{"compound": "Al4P2AsSb", "space_group": "Amm2", "system": "arsenic-site selenium, 1 out of 6", "method": "r²SCAN", "remark": "doubtful", "ΔE_sub [eV]": 0.4}
{"compound": "(10-10)-oriented WNi2 surface", "space_group": "P6/mmm", "system": "3.5 Å thick layer", "method": "PBEsol+SOC", "net magnetization [μB per atom]": 0.5}
{"compound": "(001)-oriented orthorhombic perovskite YScO3 surface", "system": "10.8 Å thick layer", "method": "r2SCAN+D3(BJ)", "surface energy γ [J/m²]": 1.8}
{"compound": "Ba2Ag2S2Se", "space_group": "C2/m", "method": "rMS-RPBEl", "remark": "doubtful: it includes the strain energy of another functional's geometry", "ΔEf [eV/atom]": -1.2}
{"compound": "corundum-type Ti2O3", "space_group": "R-3c", "system": "titanium-site gold, 3.57% Au substitution", "method": "BEEF-vdW", "remark": "doubtful: the average over energy may be far from the value at the Fermi level itself, and can even change the other way", "density of states N(E) averaged over approximately EF ± 0.4 eV [states/eV per atom]": 0.512}
{"compound": "La2Ag3Cu2", "space_group": "C2/m", "system": "silver-site indium (11-fold site), 1 out of 12", "method": "HSE06", "ΔE_sub [eV]": -0.4}
{"compound": "Ti4C2AsSe", "space_group": "P-6m2", "system": "neutral carbon vacancy, simulation box of 32 atoms", "method": "r²SCAN", "average nearest-neighbor outward relaxation at the defect site [Å]": 0.086, "maximum atomic displacement in the host lattice [Å]": 0.090}
{"compound": "beta-Y2Si2O7", "space_group": "C2/m", "system": "Mn substituting for Y, 1 in 6", "method": "HSE06", "ΔE_sub [eV]": 5.9}
{"compound": "Ag4Cu", "space_group": "P4/mmm", "system": "(110) surface, 8.1 Å film", "method": "r²SCAN", "calculated bandgap [eV]": 0.0}
{"compound": "InAlNSb", "space_group": "P3m1", "system": "neutral aluminum-on-indium antisite, simulation box of 36 atoms", "method": "HSE06", "density of states N(E) averaged over approximately EF ± 0.4 eV [states/eV per atom]": 0.171}
{"compound": "(010)-oriented Sc2GaAlN4 surface", "space_group": "C2/m", "system": "4.6 Å thick layer", "method": "HISS", "ionization potential [eV]": 4.4}
{"compound": "HfSnGe2O8", "space_group": "Imm2", "method": "r2SCAN+D3(BJ)", "atomic volume [Å^3/atom]": 11}
{"compound": "YZrAs", "space_group": "P4/nmm", "system": "arsenic-site phosphorus, 1 out of 8", "method": "r2SCAN+rVV10", "ΔE_sub [eV]": -0.1}
{"compound": "(100)-oriented YMnFeGe2 surface", "space_group": "I-4m2", "system": "3.9 Å thick layer", "method": "HSE06", "net magnetization [μB per atom]": 1.3}
{"compound": "Sc6GeSe2S3", "space_group": "C2/m", "method": "PBEsol", "ΔEf [eV/atom]": -1.7}
{"compound": "L10 PtHg", "method": "r²SCAN", "density of states N(E) averaged over approximately EF ± 0.2 eV [states/eV per atom]": 0.248, "mean Fermi speed [10⁵ m/s]": 11.21}
{"compound": "(100)-oriented KSnH surface", "space_group": "Ama2", "system": "14.0 Å thick layer", "method": "sX-LDA", "calculated direct gap Eg,dir [eV]": 0.393}
{"compound": "RhPtNi2", "space_group": "I-4m2", "method": "optB88-vdW", "remark": "doubtful: it includes the strain energy of another functional's geometry", "ΔEf [eV/atom]": 0.0}
{"compound": "AcCuTeO6", "space_group": "P312", "system": "neutral Ac interstitial, 27-atom cell", "method": "r2SCAN+D3(BJ)-ATM", "net magnetic moment of the simulation cell (spin only) [μB]": 3, "maximum spin magnetic moment on a single atom [μB]": 0.676}
{"compound": "Ba2Ti2O5", "space_group": "P4/mmm", "system": "neutral titanium vacancy, 36-atom simulation cell, with respect to the elemental phases", "method": "optB88-vdW", "remark": "doubtful: it includes the strain energy of another functional's geometry", "defect formation enthalpy ΔHf [eV]": 3.3}
{"compound": "(11-20)-oriented Ba2AuSi surface", "space_group": "R3m", "system": "8.9 Å thick layer", "method": "r²SCAN", "work function [eV]": 2.4}
{"compound": "U2PtC2", "space_group": "I4/mmm", "system": "uranium-site lanthanum, 1 out of 10", "method": "HSE06", "density of states N(E) averaged over approximately EF ± 0.4 eV [states/eV per atom]": 0.285, "degree of spin polarisation around EF [%]": 20.10, "net magnetic moment of the simulation cell (spin only) [μB]": 14.51, "maximum spin magnetic moment on a single atom [μB]": 1.504}
{"compound": "ZrFe4SiGe", "space_group": "Cmmm", "method": "LDA", "remark": "doubtful: it includes the strain energy of another functional's geometry", "ΔEf [eV/atom]": -0.4}
{"compound": "InSiTe3", "space_group": "P-31m", "system": "Bi substituting for Si, 1 in 6", "method": "rVV10", "ΔE_sub [eV]": 1.0}